Simulation summary

Ge₂BiSbTe₅ [Cm] by DFT (PBEsol) (remark: doubtful: the gap is so narrow that the bands may be crossed or inverted) => theoretical bandgap 0.04 eV
NbWS₂Se₂ [P-6m2] by PBE+D3(BJ) => a-axis lattice constant 3.272 Å, c-axis lattice parameter 12.40 Å
lead tin oxide (PbSnO₂) [Imma] by PET-MAD-S 1.6 (machine-learned potential) => atomic volume 20.0 A^3/atom
Li-Rh-Al compound LiRhAl₂ [Fm-3m] by DFT (PBEsol) => DOS within ~0.2 eV of EF 0.368 states/eV per atom, average Fermi velocity 8.223 10⁵ m/s
Ru-Fe-Pd compound RuFe₂Pd [P4/mmm] by MACE-MPA-0 (machine-learned potential) (remark: not the ground state) => formation energy per atom 0.13 eV atom⁻¹
Y2O3 [R-3c], (0001) surface, 15.2 Å film by DFT (r2SCAN) (remark: doubtful: it includes the strain energy of another functional's geometry) => specific surface energy 1.57 J m⁻²; vs experiment: Y2O3 (cubic, Ia-3): mean surface energy 1.66 J/m² (surface enthalpy)
ordered W₀.₅Mo₁.₅N (010) [Imm2], thickness t = 6.4 Å by DFT (PBE) => work function Φ 3.90 eV
Li-Ag compound LiAg₃ [Pm-3m] by DFT (r2SCAN) => a-axis lattice constant 4.042 Å, D_calc 8.309 g/cc, ⟨dNN⟩ 2.858 Å, average distance from Ag to its 12 nearest neighbors 2.858 Å
ordered Cd₀.₆Hg₀.₄S₀.₆Se₀.₄ [R3m] by PET-MAD-S 1.6 (machine-learned potential) => formation energy per atom -0.57 eV atom⁻¹
platinum nickel germanide (PtNiGe₂) [Pmc2₁], (010) face, thickness t = 6.1 Å by DFT (PBE) => DOS within ~0.2 eV of EF 0.620 states/eV per atom
ordered Cd₀.₅Zn₀.₅O [P4/mmm] by DFT (PBE) => atomic volume 12.1 A^3/atom
indium gallium aluminum phosphide (InGaAlP₃) [Cm] by DFT (PBE) => formation energy per atom -0.42 eV atom⁻¹
ordered Hf₀.₅Zr₀.₅Si, thin (001)-oriented layer, thickness ≈ 12 Å, indices referred to the ordered cell, Nb substituted for the outermost Zr by DFT (r2SCAN) => work function Φ 3.48 eV
SrHfCu2Sb4 [P4mm], neutral Sb vacancy (site 2 of 3), 32-atom cell by DFT (PBE) => mean outward relaxation of the nearest neighbours around the defect -0.542 Å, largest atomic shift in the host crystal 0.550 Å
calcium sulfide (CaS) [I4/mmm], Hᵢ[0], biaxial ε∥ = -1.5% on (001), 32 atoms/cell by DFT (PBEsol) => M_tot per cell 1 Bohr magnetons, maximum site-projected spin moment 0.376 Bohr magnetons
ZrSnS₂Se₂ [P2/m] by PET-OMat-S+D3(BJ) (machine-learned potential) => atomic volume 23.8 A^3/atom